Rh (Fm$\bar{3}$m), I diffusing interstitially, pathway passes through substitutional I on the Rh site, with the Rh atom kicked out
functional: PBEsol on rescaled r2SCAN geometries
remark: not checked against measurements; the small cell strains the interstitial, raising its energy; the small cell strains the saddle, raising its energy; the barrier differs much at the rougher settings that chose the path
E$_m$ (3D diffusion, without ZPE): 0.83 eV
ZPE-corrected 3D migration barrier (ZPE from r2SCAN): 0.80 eV

Mo (Im$\bar{3}$m), C diffusing interstitially
functional: RPBE on rescaled r2SCAN geometries
remark: the same calculation in r2SCAN missed its lab check on diffusivities
E$_m$ (3D diffusion, without ZPE): 1.28 eV
ZPE-corrected 3D migration barrier (ZPE from r2SCAN): 1.24 eV

Ir (Fm$\bar{3}$m), P diffusing interstitially
functional: PBEsol on rescaled r2SCAN geometries
remark: not checked against measurements; the small cell strains the interstitial, raising its energy; the small cell strains the saddle, raising its energy
E$_m$ (3D diffusion, without ZPE): 2.30 eV
ZPE-corrected 3D migration barrier (ZPE from r2SCAN): 2.28 eV

ScAl (Pm$\bar{3}$m), H diffusing interstitially
functional: PBEsol on rescaled r2SCAN geometries
remark: not checked against measurements
E$_m$ (3D diffusion, without ZPE): 0.27 eV
ZPE-corrected 3D migration barrier (ZPE from r2SCAN): 0.30 eV

W (Pm$\bar{3}$n), O diffusing interstitially
functional: PBEsol on rescaled r2SCAN geometries
remark: the same calculation in r2SCAN missed its lab check on diffusivities
E$_m$ (3D diffusion, without ZPE): 1.24 eV
ZPE-corrected 3D migration barrier (ZPE from r2SCAN): 1.21 eV

IrSi (Pnma), O diffusing interstitially
functional: RPBE on rescaled r2SCAN geometries
remark: not checked against measurements; one hop wasn't confirmed by a DFT saddle, so a barrier may be higher
E$_m$ (3D diffusion, without ZPE): 0.99 eV
ZPE-corrected 3D migration barrier (ZPE from r2SCAN): 0.94 eV

Ru2Al3 (I4/mmm), Cl migration by the interstitial mechanism
functional: DFT (r2SCAN)
remark: not checked against measurements; reaching this path from the most stable site may cost more
E$_m$ (3D diffusion, without ZPE): 2.93 eV
zero-point-corrected energy barrier to three-dimensional migration: 2.92 eV

Ni$_3$Al (Pm$\bar{3}$m), H diffusing interstitially
functional: RPBE on rescaled r2SCAN geometries
remark: not checked against measurements; run without spin, though r2SCAN would give the crystal moments
E$_m$ (3D diffusion, without ZPE): 1.05 eV
ZPE-corrected 3D migration barrier (ZPE from r2SCAN): 1.09 eV

Ni3Si (Pm-3m), B migration by the interstitial mechanism
functional: RPBE on rescaled r2SCAN geometries
remark: not checked against measurements
E$_m$ (3D diffusion, without ZPE): 1.30 eV
ZPE-corrected 3D migration barrier (ZPE from r2SCAN): 1.25 eV

NiSi (Pnma), N diffusing interstitially
functional: DFT (r2SCAN)
remark: not checked against measurements; one hop wasn't confirmed by a DFT saddle, so a barrier may be higher; reaching this path from the most stable site may cost more
E$_m$ (3D diffusion, without ZPE): 1.12 eV
zero-point-corrected energy barrier to three-dimensional migration: 1.09 eV

Ti$_2$AlC (P6$_3$/mmc), H diffusing interstitially
functional: PBEsol on rescaled r2SCAN geometries
remark: not checked against measurements
E$_m$ (3D diffusion, without ZPE): 1.92 eV
ZPE-corrected 3D migration barrier (ZPE from r2SCAN): 1.97 eV

RuAl (Pm$\bar{3}$m), Ar diffusing interstitially
functional: RPBE on rescaled r2SCAN geometries
remark: not checked against measurements; the small cell strains the interstitial, raising its energy; the small cell strains the saddle, raising its energy; the barrier differs much at the rougher settings that chose the path
E$_m$ (3D diffusion, without ZPE): 0.20 eV
ZPE-corrected 3D migration barrier (ZPE from r2SCAN): 0.19 eV

TiAl (P4/mmm), B diffusing interstitially
functional: PBEsol on rescaled r2SCAN geometries
remark: not checked against measurements; run without spin, though r2SCAN would give the crystal moments
E$_m$ (3D diffusion, without ZPE): 2.16 eV
ZPE-corrected 3D migration barrier (ZPE from r2SCAN): 2.11 eV

CoAl (Pm$\bar{3}$m), S diffusing interstitially
functional: RPBE on rescaled r2SCAN geometries
remark: not checked against measurements; run without spin, though r2SCAN would give the crystal moments; the small cell strains the interstitial, raising its energy; the small cell strains the saddle, raising its energy
E$_m$ (3D diffusion, without ZPE): 0.54 eV
ZPE-corrected 3D migration barrier (ZPE from r2SCAN): 0.52 eV

Al3Sc (Pm-3m), Ar migration by the interstitial mechanism, at rest Ar takes a site of Al and pushes that atom out
functional: DFT (r2SCAN)
remark: not checked against measurements; the small cell strains the interstitial, raising its energy
E$_m$ (3D diffusion, without ZPE): 1.95 eV
zero-point-corrected energy barrier to three-dimensional migration: 1.96 eV

NiAl (Pm-3m), F migration by the interstitial mechanism
functional: DFT (r2SCAN)
remark: not checked against measurements
E$_m$ (3D diffusion, without ZPE): 0.35 eV
zero-point-corrected energy barrier to three-dimensional migration: 0.34 eV

TaB$_2$ (P6/mmm), H diffusing interstitially
functional: r2SCAN+rVV10 on rescaled r2SCAN geometries
remark: not checked against measurements; the real crystal is probably full of vacancies, unlike this ideal one
E$_m$ (3D diffusion, without ZPE): 1.19 eV
ZPE-corrected 3D migration barrier (ZPE from r2SCAN): 1.18 eV

Nb (Im-3m), C migration by the interstitial mechanism
functional: PBEsol on rescaled r2SCAN geometries
remark: the same calculation in r2SCAN missed its lab check on diffusivities
E$_m$ (3D diffusion, without ZPE): 1.44 eV
ZPE-corrected 3D migration barrier (ZPE from r2SCAN): 1.40 eV

HfC (Fm$\bar{3}$m), H diffusing interstitially
functional: RPBE on rescaled r2SCAN geometries
remark: not checked against measurements
E$_m$ (3D diffusion, without ZPE): 0.64 eV
ZPE-corrected 3D migration barrier (ZPE from r2SCAN): 0.48 eV

TaN (P$\bar{6}$m2), F diffusing interstitially
functional: PBEsol on rescaled r2SCAN geometries
remark: not checked against measurements; a lower path may have been missed
E$_m$ (3D diffusion, without ZPE): 4.40 eV
ZPE-corrected 3D migration barrier (ZPE from r2SCAN): 4.36 eV

Ti2CN (I41/amd), H migration by the interstitial mechanism
functional: RPBE on rescaled r2SCAN geometries
remark: not checked against measurements
E$_m$ (3D diffusion, without ZPE): 0.53 eV
ZPE-corrected 3D migration barrier (ZPE from r2SCAN): 0.39 eV

HfN (Fm-3m), F migration by the interstitial mechanism
functional: PBEsol on rescaled r2SCAN geometries
remark: not checked against measurements
E$_m$ (3D diffusion, without ZPE): 1.94 eV
ZPE-corrected 3D migration barrier (ZPE from r2SCAN): 1.92 eV

Pt (Fm-3m), F migration by the interstitial mechanism
functional: DFT (r2SCAN)
remark: not checked against measurements; run without spin, though r2SCAN would give the crystal moments
E$_m$ (3D diffusion, without ZPE): 0.70 eV
zero-point-corrected energy barrier to three-dimensional migration: 0.69 eV

IrAl (Pm$\bar{3}$m), H diffusing interstitially
functional: r2SCAN+rVV10 on rescaled r2SCAN geometries
remark: not checked against measurements; the real crystal is probably full of vacancies, unlike this ideal one
E$_m$ (3D diffusion, without ZPE): 0.62 eV
ZPE-corrected 3D migration barrier (ZPE from r2SCAN): 0.63 eV

Ti (P6$_3$/mmc), H diffusing interstitially
functional: RPBE on rescaled r2SCAN geometries
remark: the same calculation in r2SCAN missed its lab check on activation energies
E$_m$ (3D diffusion, without ZPE): 0.47 eV
ZPE-corrected 3D migration barrier (ZPE from r2SCAN): 0.49 eV

CoSi (P213), F migration by the interstitial mechanism
functional: RPBE on rescaled r2SCAN geometries
remark: not checked against measurements
E$_m$ (3D diffusion, without ZPE): 0.51 eV
ZPE-corrected 3D migration barrier (ZPE from r2SCAN): 0.49 eV

NbAl$_3$ (I4/mmm), O diffusing interstitially
functional: DFT (r2SCAN)
remark: not checked against measurements
E$_m$ (3D diffusion, without ZPE): 1.37 eV
zero-point-corrected energy barrier to three-dimensional migration: 1.38 eV

Ru (P63/mmc), N migration by the interstitial mechanism
functional: PBEsol on rescaled r2SCAN geometries
remark: the same calculation in r2SCAN missed its lab check on diffusivities
E$_m$ (3D diffusion, without ZPE): 1.29 eV
ZPE-corrected 3D migration barrier (ZPE from r2SCAN): 1.29 eV

PtAl$_2$ (Fm$\bar{3}$m), N diffusing interstitially
functional: PBEsol on rescaled r2SCAN geometries
remark: not checked against measurements; a lower, broken-up form of the interstitial isn't counted
E$_m$ (3D diffusion, without ZPE): 0.47 eV
ZPE-corrected 3D migration barrier (ZPE from r2SCAN): 0.45 eV

RhAl (Pm$\bar{3}$m), F diffusing interstitially
functional: DFT (r2SCAN)
remark: not checked against measurements
E$_m$ (3D diffusion, without ZPE): 0.63 eV
zero-point-corrected energy barrier to three-dimensional migration: 0.62 eV

Au (Fm$\bar{3}$m), H diffusing interstitially
functional: PBEsol on rescaled r2SCAN geometries
remark: the same calculation in r2SCAN missed its lab check on activation energies
E$_m$ (3D diffusion, without ZPE): 0.11 eV
ZPE-corrected 3D migration barrier (ZPE from r2SCAN): 0.10 eV